Calculated properties

Q: What does GGA-PBEsol give for Lu2BiSbO6 (R3) (under biaxial strain of +1% in the (0001) plane, other dimensions fixed)?
A: The average nearest-neighbor distance is 2.109 Å, the shortest Sb–neighbor distance in the first coordination shell is 2.051 Å and the maximum first-shell bond length around antimony is 2.051 Å.

Q: What does r2SCAN+rVV10 give for β-PbO (Pbcm) (under biaxial strain of +1% in the (100) plane, other dimensions fixed)?
A: The average nearest-neighbor distance is 2.225 Å, the shortest O–neighbor distance in the first coordination shell is 2.225 Å and the maximum first-shell bond length around oxygen is 2.483 Å.

Q: What does r²SCAN give for zinc-blende ZnSe (F-43m) (+3.38% shear strain between [110] and [001])?
A: The average nearest-neighbor distance is 2.440 Å, the shortest Zn–neighbor distance in the first coordination shell is 2.440 Å and the maximum first-shell bond length around zinc is 2.466 Å.

Q: What does r²SCAN give for Cu2ZnSiS4 (Pmn21) (+2.25% uniaxial strain along [001], other dimensions held)?
A: The average nearest-neighbor distance is 2.214 Å, the shortest Zn–neighbor distance in the first coordination shell is 2.336 Å and the maximum first-shell bond length around zinc is 2.379 Å.

Q: What does HSE06+D3 give for Cd2Al2Se5 (P-3m1) (constrained to the Mg2Al2Se5 lattice)?
A: The average nearest-neighbor distance is 2.466 Å and the average nearest-neighbor distance at the 6-coordinate Cd site is 2.746 Å.

Q: What does r²SCAN give for VNiSi (C2/m) (constrained to the TaNiSi lattice)?
A: The average nearest-neighbor distance is 2.353 Å and the average nearest-neighbor distance at the 16-coordinate V site is 2.884 Å.

Q: What does r²SCAN give for CoCu2In (P4/mmm) (constrained to the PdCu2In lattice)?
A: The average nearest-neighbor distance is 2.732 Å and the average nearest-neighbor distance at the 12-coordinate Co site is 2.740 Å.

Q: What does r²SCAN give for SrIrGe3 (I4mm) (constrained to the SrNiGe3 lattice)?
A: The average nearest-neighbor distance is 2.565 Å and the average nearest-neighbor distance at the 5-coordinate Ir site is 2.420 Å.